Computed values

- NiGaBO<sub>4</sub> in Pnma: PBE+U length of lattice vector a 9.983 Å, cell length b 5.878 Å, unit-cell parameter c 4.460 Å
- LaYAl<sub>2</sub>O<sub>6</sub> in I-42m: MS2 calculated E<sub>g</sub> 3.92 eV